[WC] Ag2 K1 P1 S4 [I-42m]: E_form = -0.54 eV per atom